Calculated properties

* the gas-phase reaction WF5(OEt) → WF5 + OEt: PBE0-D3(BJ) r(W-O), leaving ligand, reactant geometry 1.807 angstrom, total Wiberg-Mayer bond order to the leaving ligand 1.14, inverse compliance constant of the breaking bond 518 N/m, Σq_Bader over the atoms of the leaving ligand, reactant state -0.37 e, vertical electronic dissociation energy (unrelaxed fragments) 501 kJ mol⁻¹
* the gas-phase reaction WF5(OMe) → WF5 + OMe: PBE0-D3(BJ) r(W-O), leaving ligand, reactant geometry 1.810 angstrom, total Wiberg-Mayer bond order to the leaving ligand 1.12, inverse compliance constant of the breaking bond 511 N/m, Σq_Bader over the atoms of the leaving ligand, reactant state -0.38 e, vertical electronic dissociation energy (unrelaxed fragments) 495 kJ mol⁻¹
* gas-phase reaction WO2Br2 → WOBr2 + O: PBE0-D3(BJ) r(W-O), leaving ligand, reactant geometry 1.686 angstrom, total Wiberg-Mayer bond order to the leaving ligand 1.85, inverse compliance constant of the breaking bond 932 N/m, Σq_Bader over the atoms of the leaving ligand, reactant state -0.84 e, vertical electronic dissociation energy (unrelaxed fragments) 714 kJ mol⁻¹
* the gas-phase reaction WCl3(OiPr)3 → WCl3(OiPr)2 + OiPr: PBE0-D3(BJ) r(W-O), leaving ligand, reactant geometry 1.840 angstrom, total Wiberg-Mayer bond order to the leaving ligand 1.04, inverse compliance constant of the breaking bond 425 N/m, Σq_Bader over the atoms of the leaving ligand, reactant state -0.42 e, vertical electronic dissociation energy (unrelaxed fragments) 435 kJ mol⁻¹